Relaxed structures from a DFT study of interstitial C near the interface of Al2O3 on 4H-SiC(0001)

They can include metastable forms and reference structures, such as a clean host or a free molecule. Learned potentials proposed many of the starting structures, and made any amorphous part.

A periodic cell (Al50C76H4O81Si75, charge +1, net moment 1 μB), relaxed in HSE06:
286
Lattice="11.0974 0 0 -0.4268 11.0892 0 0.2194 0.2714 24.2736" pbc="T T T"
C 8.181 0.873 0.206
C 7.287 3.805 0.211
C 0.47 8.174 0.239
C 5.591 9.728 0.184
C 2.611 10.468 0.236
C 11.087 0.129 0.271
C 5.165 1.56 0.341
C 10.302 3.108 0.263
C 1.247 5.249 0.349
C 8.665 8.925 0.265
C 2.195 2.32 0.359
C 9.368 6.02 0.427
C 6.192 6.7 0.485
C 3.641 7.361 0.586
Si 6.489 0.343 0.845
Si 8.585 2.576 0.847
Si 5.579 3.319 0.817
Si 6.847 8.494 0.824
Si 0.866 9.926 0.806
Si 0.438 1.854 0.907
Si 2.606 4.062 0.94
Si 1.763 6.998 0.923
Si 3.947 9.223 0.869
Si 8.972 10.719 0.915
Si 3.485 1.071 0.989
Si 7.636 5.49 0.961
Si 9.903 7.715 1.012
Si 10.65 4.783 1.054
C 4.86 6.803 1.429
C 5.579 3.35 2.733
C 6.899 8.514 2.746
C 0.897 9.981 2.731
C 6.458 0.36 2.757
C 3.459 1.111 2.83
C 0.482 1.853 2.789
C 8.585 2.588 2.76
C 2.621 4.089 2.802
C 7.721 5.527 2.827
C 4.767 6.333 2.815
C 1.734 7.009 2.807
C 3.884 9.263 2.771
C 9.007 10.713 2.796
C 10.704 4.795 2.885
C 9.87 7.749 2.86
Si 1.745 0.602 3.415
Si 9.858 1.356 3.412
Si 6.872 2.094 3.378
Si 3.899 2.845 3.425
Si 0.906 3.567 3.449
Si 6.024 5.05 3.432
Si 3.034 5.816 3.436
Si 8.149 7.268 3.433
Si 5.192 8.074 3.449
Si 2.176 8.753 3.403
Si 10.296 9.49 3.423
Si 7.308 10.23 3.417
Si 4.328 10.968 3.422
Si 8.991 4.29 3.46
Si 0.046 6.524 3.482
C 1.752 0.599 5.304
C 9.863 1.353 5.306
C 6.868 2.088 5.284
C 3.893 2.83 5.311
C 0.912 3.561 5.327
C 9.002 4.299 5.336
C 6.011 5.049 5.313
C 3.044 5.791 5.317
C 8.148 7.266 5.32
C 5.174 8.024 5.33
C 2.184 8.741 5.303
C 10.298 9.486 5.311
C 7.304 10.219 5.307
C 4.317 10.959 5.309
C 0.051 6.519 5.35
Si 6.45 0.359 5.928
Si 3.46 1.098 5.927
Si 0.477 1.831 5.936
Si 8.571 2.572 5.936
Si 5.6 3.32 5.933
Si 2.617 4.06 5.943
Si 7.724 5.539 5.942
Si 4.746 6.288 5.947
Si 9.863 7.76 5.941
Si 0.905 9.966 5.94
Si 9.012 10.714 5.932
Si 10.718 4.789 5.953
Si 1.76 7.017 5.952
Si 6.879 8.503 5.955
Si 3.885 9.242 5.951
C 6.443 0.345 7.812
C 3.462 1.091 7.812
C 0.483 1.82 7.818
C 8.569 2.562 7.82
C 5.606 3.315 7.815
C 2.616 4.05 7.825
C 10.719 4.779 7.83
C 7.733 5.535 7.816
C 4.746 6.276 7.83
C 1.762 7 7.835
C 9.864 7.754 7.815
C 6.872 8.488 7.833
C 3.884 9.229 7.841
C 0.909 9.951 7.823
C 9.009 10.705 7.815
Si 8.14 0.832 8.446
Si 5.172 1.585 8.432
Si 2.192 2.322 8.446
Si 10.284 3.043 8.433
Si 4.327 4.544 8.446
Si 9.44 6.03 8.447
Si 10.726 11.176 8.443
Si 7.311 3.821 8.455
Si 1.33 5.27 8.462
Si 6.458 6.758 8.467
Si 3.464 7.502 8.473
Si 0.474 8.224 8.459
Si 8.58 8.978 8.453
Si 5.594 9.714 8.479
Si 2.604 10.462 8.469
C 8.12 0.814 10.344
C 5.172 1.588 10.304
C 2.199 2.319 10.35
C 10.273 3.016 10.307
C 4.33 4.529 10.338
C 9.456 6.033 10.314
C 6.463 6.743 10.346
C 8.574 8.972 10.326
C 10.731 11.151 10.328
C 7.323 3.831 10.363
C 1.329 5.243 10.366
C 3.456 7.491 10.371
C 0.481 8.2 10.352
C 5.586 9.7 10.389
C 2.602 10.464 10.377
Si 0.478 1.799 10.899
Si 8.558 2.538 10.887
Si 5.625 3.304 10.912
Si 2.627 4.038 10.937
Si 10.686 4.753 10.933
Si 9.003 10.687 10.909
Si 6.405 0.34 10.989
Si 3.481 1.105 10.96
Si 7.781 5.572 11.021
Si 4.763 6.26 10.954
Si 1.751 6.957 10.969
Si 9.856 7.75 10.956
Si 6.875 8.457 11.008
Si 3.876 9.216 10.982
Si 0.902 9.911 10.977
H 0.524 1.749 12.372
H 4.734 6.225 12.444
O 8.434 2.473 12.547
O 10.564 4.651 12.51
O 9.09 10.734 12.548
O 6.189 0.423 12.634
O 3.619 1.195 12.644
O 5.628 3.211 12.585
O 2.789 4.027 12.615
O 7.977 5.716 12.648
O 1.831 6.897 12.63
O 9.74 7.899 12.612
O 6.917 8.312 12.605
O 3.762 9.334 12.637
O 0.872 9.682 12.626
Al 4.066 2.927 13.521
Al 8.105 7.394 13.53
Al 4.234 10.902 13.494
Al 9.349 4.023 13.614
Al 6.898 2.305 13.709
Al 1.984 8.465 13.695
Al 10.131 9.415 13.68
Al 9.569 0.994 13.784
Al 2.539 5.38 13.929
O 10.342 2.561 14.096
O 10.422 11.051 14.494
O 7.954 0.99 14.594
O 5.115 1.913 14.621
O 7.731 3.711 14.574
O 8.694 8.859 14.633
O 3.936 4.361 14.705
O 2.672 10.049 14.691
O 2.798 7.03 14.757
O 0.44 8.761 14.805
O 1.264 4.46 14.925
O 1.975 1.51 15.012
Al 0.705 2.695 15.046
O 9.755 5.173 14.978
Al 1.017 10.9 14.989
O 7.61 6.767 15.201
O 5.054 10.546 15.228
Al 7.975 5.09 15.665
Al 6.683 11.173 15.785
Al 0.115 5.402 15.915
Al 3.735 9.559 16.137
Al 4.734 1.224 16.219
Al 8.07 8.316 16.188
Al 4.44 4.273 16.38
Al 2.773 7.076 16.514
O 10.893 2.273 16.578
O 0.883 6.821 16.622
Al 0.283 8.532 16.603
O 6.201 4.311 16.765
O 4.459 7.946 16.784
O 0.498 10.505 16.761
O 6.396 1.34 16.898
O 7.362 9.972 16.867
O 2.234 8.775 16.997
O 4.007 2.648 17.072
O 8.928 5.032 17.248
O 3.239 5.417 17.221
O 9.593 8.215 17.25
O 3.466 11.006 17.208
O 0.373 4.559 17.522
Al 0.241 0.924 17.602
O 7.207 7.389 17.632
Al 6.835 2.903 17.694
Al 10.033 3.493 17.681
O 8.521 2.623 18.144
Al 5.576 7.738 18.137
Al 1.841 10.214 18.089
Al 8.713 6.547 18.183
Al 1.913 4.868 18.305
O 1.824 0.913 18.456
Al 3.279 1.938 18.518
O 9.587 11.162 18.498
Al 7.075 10.248 18.646
O 0.418 8.922 18.774
O 5.491 9.434 18.794
Al 9.771 9.44 19.038
O 10.726 2.48 19.092
O 2.369 3.355 19.16
O 6.145 3.415 19.348
O 4.661 1.198 19.445
Al 9.156 1.44 19.426
O 10.05 6.714 19.395
O 7.368 0.751 19.509
O 5.186 6.468 19.505
O 8.089 9.145 19.548
O 7.954 5.63 19.555
O 1.7 6.1 19.571
O 2.718 9.957 19.627
Al 4.352 10.527 19.552
Al 0.529 7.421 19.722
Al 6.372 5.088 19.866
Al 1.005 2.7 20.144
Al 6.027 1.99 20.457
Al 9.205 5.962 20.791
Al 4.018 6.632 20.881
O 10.001 9.646 20.879
O 9.816 1.212 21.106
O 1.6 1.302 21.093
O 0.662 4.074 21.197
O 2.838 7.805 21.248
O 4.516 10.244 21.321
O 3.268 5.095 21.413
Al 1.545 5.691 21.449
Al 2.738 9.542 21.415
O 0.276 7.094 21.494
Al 8.294 9.111 21.476
O 4.504 2.419 21.628
Al -0.201 11.151 21.557
O 6.611 5.087 21.659
O 7.346 2.349 21.758
O 8.481 7.147 21.793
O 6.576 8.508 21.822
O 9.308 4.548 21.926
O 1.058 9.809 21.889
O 7.412 10.695 21.976
Al 3.059 1.385 22.134
O 4.986 6.744 22.327
Al 6.793 6.869 22.293
Al 8.6 1.08 22.452
Al 3.901 3.863 22.534
Al 7.678 3.94 22.512
Al 5.877 9.959 22.465
Al -0.005 8.558 22.605
Al 10.862 4.081 22.742
O 9.33 9.098 23.139
O 2.945 11.005 23.054
O 10.962 0.597 23.172
O 2.552 2.745 23.16
O 1.128 5.315 23.207
H 5.386 1.798 23.523
H 9.617 6.324 23.609
Si 4.77 6.394 23.902
C 4.433 4.637 24.257

A periodic cell (Al50C76H4O81Si75, charge +1, net moment 1 μB), relaxed in HSE06:
286
Lattice="11.0974 0 0 -0.4268 11.0892 0 0.2194 0.2714 24.2736" pbc="T T T"
Si 5.01 5.866 0.026
C 4.348 4.199 0.092
C 6.683 6.625 0.113
C 5.591 9.602 0.125
C 8.206 0.794 0.154
C 10.368 3.102 0.227
C 7.361 3.726 0.209
C 8.714 8.917 0.228
C 0.034 0.132 0.274
C 5.22 1.455 0.348
C 0.462 8.204 0.262
C 2.616 10.505 0.26
C 2.241 2.334 0.359
C 1.353 5.255 0.354
C 9.544 5.974 0.425
Si 6.909 8.381 0.744
Si 6.524 0.237 0.81
Si 8.648 2.514 0.8
C 3.427 7.532 0.849
Si 0.889 9.941 0.834
Si 0.486 1.852 0.891
Si 5.679 3.177 0.857
Si 7.823 5.43 0.877
Si 3.94 9.314 0.921
Si 9.017 10.686 0.885
Si 3.515 1.081 1.001
Si 2.69 4.046 0.969
Si 1.648 7.013 0.962
Si 9.919 7.703 1.008
Si 10.762 4.74 1.062
C 4.281 6.662 1.477
C 6.478 0.314 2.74
C 8.615 2.543 2.732
C 6.887 8.457 2.702
C 3.475 1.11 2.845
C 0.502 1.835 2.786
C 5.614 3.295 2.752
C 2.636 4.079 2.835
C 7.738 5.499 2.77
C 4.671 6.351 2.817
C 3.89 9.289 2.815
C 0.907 9.971 2.751
C 9.019 10.68 2.777
C 10.726 4.768 2.894
C 1.694 7.002 2.851
C 9.863 7.733 2.857
Si 1.76 0.593 3.425
Si 9.878 1.323 3.402
Si 6.91 2.049 3.375
Si 3.918 2.83 3.445
Si 9 4.254 3.436
Si 6.025 5.026 3.367
Si 8.144 7.233 3.411
Si 5.182 8.086 3.449
Si 2.172 8.748 3.43
Si 10.3 9.469 3.425
Si 7.319 10.183 3.393
Si 4.348 10.98 3.446
Si 0.918 3.538 3.468
Si 2.954 5.797 3.507
Si 0.018 6.504 3.505
C 1.76 0.584 5.314
C 9.872 1.328 5.301
C 6.884 2.06 5.28
C 3.899 2.817 5.325
C 0.914 3.54 5.342
C 9.003 4.274 5.32
C 6.009 5.039 5.27
C 8.148 7.243 5.305
C 5.176 8.004 5.322
C 2.186 8.726 5.322
C 10.302 9.466 5.313
C 7.31 10.189 5.293
C 4.327 10.951 5.326
C 3.028 5.774 5.359
C 0.04 6.5 5.368
Si 6.463 0.337 5.931
Si 3.466 1.085 5.941
Si 0.481 1.81 5.944
Si 8.581 2.548 5.933
Si 5.612 3.304 5.92
Si 7.724 5.518 5.924
Si 4.749 6.268 5.943
Si 9.856 7.743 5.946
Si 6.885 8.479 5.95
Si 0.906 9.953 5.949
Si 9.015 10.692 5.929
Si 2.615 4.035 5.966
Si 10.714 4.766 5.959
Si 1.746 7.007 5.975
Si 3.889 9.229 5.956
C 6.449 0.327 7.813
C 3.464 1.077 7.821
C 0.483 1.804 7.825
C 8.574 2.546 7.818
C 5.614 3.302 7.807
C 2.616 4.032 7.84
C 10.717 4.762 7.835
C 7.732 5.518 7.804
C 4.749 6.258 7.825
C 1.757 6.986 7.85
C 9.861 7.74 7.818
C 6.873 8.47 7.828
C 3.888 9.213 7.842
C 0.909 9.937 7.83
C 9.009 10.689 7.814
Si 8.143 0.818 8.449
Si 5.178 1.571 8.431
Si 10.285 3.027 8.44
Si 4.331 4.527 8.448
Si 9.438 6.015 8.448
Si 10.724 11.162 8.447
Si 2.192 2.304 8.458
Si 7.316 3.806 8.454
Si 1.327 5.254 8.472
Si 6.461 6.741 8.464
Si 3.465 7.485 8.473
Si 0.47 8.213 8.468
Si 8.578 8.964 8.454
Si 5.597 9.696 8.48
Si 2.608 10.447 8.472
C 8.118 0.803 10.346
C 5.175 1.576 10.304
C 10.271 3.005 10.313
C 4.332 4.515 10.338
C 9.455 6.023 10.316
C 6.464 6.729 10.343
C 8.572 8.962 10.327
C 10.728 11.141 10.329
C 2.197 2.305 10.36
C 7.325 3.821 10.365
C 1.326 5.23 10.372
C 3.457 7.474 10.368
C 0.48 8.191 10.359
C 5.584 9.683 10.386
C 2.606 10.452 10.376
Si 0.475 1.787 10.907
Si 8.557 2.526 10.894
Si 5.627 3.291 10.914
Si 2.627 4.026 10.943
Si 10.684 4.743 10.939
Si 9 10.677 10.911
Si 6.402 0.323 10.992
Si 3.484 1.093 10.965
Si 7.781 5.563 11.027
Si 4.764 6.246 10.953
Si 1.75 6.945 10.971
Si 9.854 7.742 10.962
Si 6.874 8.444 11.008
Si 3.875 9.198 10.979
Si 0.904 9.906 10.975
H 0.51 1.737 12.381
H 4.738 6.213 12.443
O 10.56 4.648 12.517
O 9.082 10.733 12.548
O 6.173 0.39 12.631
O 3.62 1.185 12.647
O 8.438 2.46 12.555
O 5.627 3.203 12.586
O 2.788 4.023 12.618
O 1.833 6.891 12.631
O 9.738 7.9 12.615
O 6.91 8.301 12.604
O 3.749 9.303 12.634
O 0.884 9.7 12.622
O 7.977 5.718 12.653
Al 4.061 2.924 13.53
Al 8.1 7.399 13.543
Al 4.223 10.878 13.501
Al 9.349 4.038 13.633
Al 6.894 2.323 13.727
Al 2.008 8.471 13.683
Al 10.123 9.424 13.681
Al 9.559 1.012 13.775
Al 2.544 5.39 13.932
O 10.332 2.574 14.124
O 10.416 11.067 14.483
O 7.947 1.007 14.593
O 5.12 1.927 14.633
O 7.727 3.73 14.571
O 8.686 8.867 14.628
O 3.936 4.371 14.701
O 2.819 7.046 14.749
O 2.698 10.078 14.672
O 0.456 8.786 14.781
O 1.262 4.479 14.929
Al 1.027 10.909 14.936
O 1.966 1.527 14.991
O 9.748 5.187 14.997
Al 0.705 2.721 15.056
O 7.608 6.783 15.22
O 5.066 10.546 15.223
Al 7.958 5.099 15.678
Al 6.676 11.195 15.786
Al 0.115 5.42 15.923
Al 3.761 9.562 16.134
Al 4.729 1.246 16.234
Al 8.072 8.348 16.2
Al 4.431 4.293 16.382
Al 2.789 7.095 16.509
O 10.928 2.327 16.622
O 0.884 6.848 16.596
Al 0.301 8.557 16.581
O 0.525 10.524 16.712
O 6.197 4.322 16.757
O 4.475 7.955 16.805
O 6.389 1.356 16.911
O 2.249 8.795 16.947
O 7.357 10.003 16.867
O 3.983 2.668 17.064
O 3.231 5.438 17.21
O 9.608 8.349 17.227
O 3.492 11.002 17.219
O 8.897 5.042 17.265
Al 0.272 0.914 17.533
O 0.356 4.616 17.545
Al 6.833 2.926 17.708
Al 10.036 3.527 17.733
O 7.21 7.424 17.66
O 8.52 2.624 18.123
Al 1.843 10.22 18.051
Al 8.631 6.504 18.227
Al 5.565 7.755 18.195
Al 1.906 4.942 18.324
O 1.821 0.926 18.431
Al 3.237 1.998 18.52
O 9.61 11.234 18.45
Al 7.046 10.302 18.638
O 0.434 8.936 18.698
O 5.477 9.484 18.788
Al 9.777 9.476 18.891
O 10.662 2.605 19.218
O 2.346 3.411 19.154
O 4.616 1.251 19.426
Al 9.162 1.471 19.427
O 6.132 3.446 19.355
O 9.965 6.808 19.399
O 7.349 0.787 19.53
O 5.194 6.513 19.546
O 8.11 9.233 19.513
Al 4.305 10.582 19.485
O 7.928 5.592 19.602
O 1.666 6.188 19.552
O 2.705 9.918 19.579
Al 0.468 7.46 19.698
Al 6.307 5.125 19.904
Al 1 2.818 20.191
Al 5.976 2.027 20.456
Al 9.139 6.08 20.821
O 10.097 9.703 20.756
O 9.734 1.115 21.125
O 1.599 1.377 21.09
O 0.739 4.214 21.218
Al 4.356 6.927 21.195
O 4.424 10.371 21.287
O 3.441 5.232 21.418
Al 1.742 5.879 21.436
O 2.874 7.807 21.37
Al 8.482 9.176 21.351
Al 2.725 9.552 21.354
O 0.276 7.166 21.488
O 5.889 8.218 21.489
Al -0.174 11.19 21.544
O 4.517 2.472 21.632
O 8.319 7.376 21.64
O 6.546 5.144 21.707
O 7.322 2.338 21.762
O 1.093 9.851 21.902
O 9.298 4.69 21.964
O 7.34 10.446 21.958
Al 3.065 1.455 22.153
Al 5.739 9.766 22.349
Al 8.463 0.965 22.396
Al 6.749 6.94 22.402
Al 3.984 3.967 22.536
Al 7.675 3.962 22.503
Al 0.079 8.584 22.634
Al 10.919 4.23 22.733
O 4.839 6.705 22.865
O 9.418 9.117 23.091
O 2.941 11.099 23.11
O 11.067 0.603 23.174
O 2.597 2.836 23.172
O 1.216 5.418 23.216
H 5.404 1.756 23.53
H 9.764 6.306 23.607

A periodic cell (Al50C76H4O81Si75), relaxed in HSE06:
286
Lattice="11.0974 0 0 -0.4268 11.0892 0 0.2194 0.2714 24.2736" pbc="T T T"
C 8.123 0.938 0.151
C 7.294 3.914 0.208
C 0.307 8.352 0.16
C 8.587 9.072 0.239
C 5.531 9.773 0.241
C 0.031 0.201 0.278
C 5.118 1.649 0.288
C 10.304 3.191 0.258
C 1.267 5.362 0.344
C 2.538 10.577 0.315
C 2.108 2.377 0.43
C 9.451 6.106 0.412
C 6.493 6.796 0.435
Si 5.538 3.433 0.724
Si 6.428 0.411 0.837
Si 8.569 2.666 0.807
Si 1.6 7.182 0.77
Si 8.961 10.822 0.841
Si 2.57 4.12 0.92
Si 6.868 8.607 0.853
Si 3.84 9.279 0.85
Si 0.823 10.007 0.896
Si 3.446 1.174 0.99
Si 0.391 1.934 0.955
Si 10.689 4.865 1.044
Si 7.779 5.561 0.964
Si 9.83 7.845 0.958
C 5.245 6.49 1.136
C 4.89 6.386 2.576
C 6.454 0.439 2.736
C 8.591 2.655 2.733
C 5.583 3.426 2.682
C 1.753 7.099 2.692
C 6.929 8.603 2.745
C 3.888 9.281 2.745
C 9.028 10.812 2.742
C 3.47 1.17 2.828
C 0.474 1.922 2.818
C 2.642 4.142 2.776
C 7.782 5.59 2.823
C 9.876 7.839 2.818
C 0.902 10.038 2.776
C 10.735 4.866 2.871
Si 6.873 2.175 3.348
Si 3.079 5.892 3.292
Si 1.753 0.673 3.419
Si 9.857 1.434 3.413
Si 3.92 2.913 3.407
Si 0.931 3.643 3.444
Si 6.087 5.102 3.389
Si 0.072 6.607 3.426
Si 8.177 7.339 3.42
Si 5.233 8.117 3.372
Si 2.185 8.802 3.389
Si 10.292 9.568 3.411
Si 7.326 10.322 3.388
Si 4.333 11.015 3.395
Si 9.029 4.35 3.453
C 3.08 5.871 5.221
C 1.767 0.674 5.294
C 9.871 1.426 5.299
C 6.881 2.164 5.26
C 3.915 2.902 5.292
C 0.938 3.639 5.316
C 9.032 4.364 5.327
C 6.037 5.114 5.272
C 0.075 6.597 5.303
C 8.171 7.332 5.298
C 5.192 8.063 5.258
C 2.196 8.803 5.277
C 10.298 9.561 5.29
C 7.319 10.295 5.275
C 4.332 11.018 5.279
Si 6.462 0.432 5.903
Si 3.48 1.169 5.908
Si 0.495 1.909 5.92
Si 8.583 2.644 5.93
Si 5.617 3.392 5.923
Si 2.647 4.144 5.916
Si 10.748 4.87 5.939
Si 7.75 5.605 5.926
Si 4.766 6.343 5.909
Si 1.787 7.079 5.91
Si 9.882 7.83 5.915
Si 6.895 8.567 5.913
Si 3.906 9.294 5.903
Si 0.915 10.036 5.906
Si 9.019 10.788 5.916
C 6.459 0.42 7.784
C 3.483 1.169 7.785
C 0.501 1.903 7.792
C 8.583 2.638 7.81
C 5.625 3.39 7.809
C 2.643 4.133 7.813
C 10.75 4.862 7.817
C 7.753 5.601 7.802
C 4.765 6.329 7.798
C 1.783 7.063 7.798
C 9.88 7.821 7.782
C 6.886 8.556 7.79
C 3.91 9.29 7.784
C 0.921 10.027 7.775
C 9.019 10.778 7.788
Si 11.163 0.17 8.399
Si 8.154 0.905 8.432
Si 5.192 1.66 8.426
Si 2.211 2.402 8.434
Si 10.305 3.126 8.41
Si 9.463 6.101 8.437
Si 6.474 6.826 8.442
Si 3.488 7.565 8.432
Si 0.491 8.301 8.413
Si 8.595 9.048 8.42
Si 5.613 9.784 8.442
Si 2.626 10.528 8.406
Si 7.323 3.891 8.469
Si 4.347 4.606 8.477
Si 1.362 5.346 8.48
C 11.157 0.16 10.271
C 8.137 0.889 10.328
C 5.189 1.652 10.293
C 2.214 2.391 10.342
C 10.3 3.106 10.273
C 9.482 6.108 10.307
C 6.48 6.812 10.315
C 3.486 7.56 10.31
C 0.489 8.303 10.285
C 8.588 9.048 10.29
C 5.607 9.769 10.344
C 2.621 10.525 10.285
C 7.339 3.897 10.382
C 4.353 4.582 10.397
C 1.367 5.332 10.412
Si 3.497 1.145 10.909
Si 0.486 1.881 10.871
Si 8.6 2.612 10.862
Si 10.715 4.831 10.94
Si 9.882 7.836 10.923
Si 3.894 9.283 10.911
Si 0.911 10.028 10.877
Si 9.02 10.76 10.884
Si 6.415 0.402 10.977
Si 5.647 3.338 11.018
Si 2.653 4.088 11.028
Si 7.798 5.65 11.015
Si 4.78 6.338 10.954
Si 1.774 7.097 10.956
Si 6.892 8.527 10.975
H 0.469 1.834 12.349
H 4.766 6.365 12.436
O 8.571 2.506 12.533
O 10.58 4.658 12.514
O 0.883 9.946 12.529
O 9.133 10.801 12.525
O 6.227 0.456 12.613
O 3.573 1.103 12.564
O 7.982 5.831 12.632
O 1.816 7.281 12.561
O 9.778 7.995 12.571
O 6.945 8.401 12.569
O 3.754 9.391 12.556
O 5.725 3.141 12.651
O 2.764 3.932 12.719
Al 2.049 8.797 13.425
Al 8.115 7.483 13.519
Al 7.034 2.366 13.604
Al 10.15 9.499 13.648
Al 4.334 10.907 13.594
Al 9.415 4.045 13.657
Al 9.58 1.033 13.795
Al 3.533 2.396 13.861
Al 2.703 4.996 14.21
O 10.301 2.587 14.279
O 7.764 3.766 14.539
O 10.458 11.132 14.504
O 7.941 1.014 14.558
O 8.73 8.919 14.592
O 2.785 10.103 14.594
O 4.745 1.38 14.736
O 2.03 1.596 14.726
O 0.554 8.922 14.674
O 3.1 6.58 14.752
Al 1.092 10.893 14.883
O 3.845 3.837 14.979
O 1.239 4.332 15.042
O 9.775 5.225 14.986
O 5.303 10.131 15.06
Al 0.683 2.633 15.178
O 7.675 6.829 15.215
Al 8.014 5.134 15.643
Al 6.685 11.074 15.708
Al 0.127 5.399 15.926
Al 3.942 9.394 16.013
Al 8.225 8.35 16.198
O 0.96 6.81 16.435
Al 2.888 6.942 16.43
Al 4.685 1.183 16.497
Al 0.466 8.542 16.476
Al 4.394 4.101 16.637
O 2.359 8.673 16.715
O 0.788 10.581 16.663
O 6.414 1.26 16.827
O 0.084 2.198 16.809
O 6.165 4.218 16.825
O 4.579 7.801 16.829
O 7.431 9.941 16.86
O 9.811 8.475 17.09
O 3.659 10.766 17.126
O 8.851 4.953 17.248
O 3.223 5.331 17.309
O 4.101 2.525 17.507
O 0.265 4.652 17.58
Al 0.553 0.765 17.733
Al 6.878 2.802 17.663
Al 10.043 3.452 17.737
O 7.367 7.367 17.713
O 8.585 2.45 17.91
Al 2.119 10.114 17.936
Al 5.684 7.618 18.185
Al 8.664 6.329 18.333
Al 1.825 4.965 18.377
O 2.154 0.745 18.607
Al 7.171 10.133 18.62
O 0.664 8.99 18.697
O 9.898 11.14 18.667
Al 9.973 8.989 18.923
O 5.668 9.262 18.964
O 2.194 3.37 19.133
Al 3.415 1.95 19.177
Al 9.239 1.348 19.314
O 10.486 2.681 19.341
O 9.845 7.148 19.345
O 2.988 9.273 19.274
O 7.557 0.669 19.353
O 6.253 3.216 19.398
O 1.679 6.313 19.517
O 5.382 6.339 19.556
O 8.28 9.243 19.61
O 4.872 0.81 19.652
O 8.222 5.362 19.732
Al 4.376 10.123 19.815
Al 6.578 4.909 19.989
Al 1.708 8.204 19.962
Al 0.892 2.819 20.179
Al 6.374 1.606 20.384
Al 9.55 6.199 20.872
O 1.091 1.235 20.955
Al 4.265 6.441 20.971
O 10.178 9.511 21.042
O 9.411 0.96 21.236
O 3.496 2.233 21.212
O 0.738 4.186 21.232
O 3.347 4.994 21.276
Al 1.614 5.853 21.337
O 2.825 7.417 21.299
Al 8.451 8.952 21.407
O 1.4 9.278 21.538
O 4.325 9.645 21.52
Al 10.484 11.212 21.525
O 0.066 6.915 21.6
O 7.414 2.7 21.671
O 6.607 5.267 21.738
O 6.659 0.438 21.827
O 8.484 7.203 21.817
O 9.422 4.743 22.037
O 6.793 8.814 22.013
Al 2.327 1.135 22.248
Al 8.122 1.261 22.436
Al 3.56 3.66 22.37
Al -0.01 8.57 22.419
Al 2.917 8.992 22.409
Al 7.78 4.201 22.51
O 5.032 6.937 22.484
Al 6.835 7.051 22.535
Al 5.697 10.036 22.545
Al 10.953 4.25 22.766
O 0.545 0.499 23.122
O 9.196 9.419 23.116
O 2.783 10.881 23.11
O 2.35 2.627 23.25
O 1.308 5.328 23.203
H 5.3 1.827 23.467
H 9.683 6.382 23.597
Si 4.377 6.535 23.976
C 4.291 4.648 24.104
C 3.341 8.06 24.199
